LDA gives Mn1 O2 Zn1 (P-4m2) a near-Fermi-level density of states (DOS, window half-width ≈ 0.4 eV) of 0.206 states/eV per atom, a spin polarization around the Fermi energy of 86.17 %, a max. atomic spin moment m_s of 4.253 μB and a mixing enthalpy with respect to F-43m ZnO and F-43m MnO of 4.349 meV atom⁻¹.
vdW-DF3-opt2 predicts that KSr2O6I (R-3) has a harmonic average of the effective mass of holes over crystal directions of 2.672 m₀.